According to rev-vdW-DF2//r2SCAN+rVV10, the reaction Zn(PEt3)2* + 2 Cl* → Zn vacancy + ZnCl2(PEt3)2(g) at a top Zn atom (originally bonded to 4 Cl) on δ-ZnCl2 cut to expose its (100) plane (cell area 1.82 nm²) (remark: not checked against measurements) has an energy change on desorption of the etch product of 2.03 eV.
At the HSE06 (partly with r2SCAN force constants) + T-matrix and Boltzmann transport level, Mn on Zn's site in ZnInGaO4 in R3m (ordered model, charge +3, 2 unpaired electrons, no free-carrier scattering, 1e20 defects/cm³, averaged over directions) (remark: the same calculation in r2SCAN missed its lab check on dopants that give free carriers; the defect's scattering is probably a little low; leaves out scattering by the defect's spin or reorientation; the real, disordered material conducts heat much less well) shows a phonon thermal conductivity at 200 K of 24.1 W m⁻¹ K⁻¹, a phonon thermal conductivity at 400 K of 12.1 W m⁻¹ K⁻¹ and a phonon thermal conductivity at 600 K of 8.31 W m⁻¹ K⁻¹.